DFT results

[r2SCAN+rVV10] BaSrSiSe4 (space group P21/m): elastic tensor component C46 = -3.1 GPa
[r²SCAN] InNiLa4 (space group #11): elastic tensor component C46 = 4.0 GPa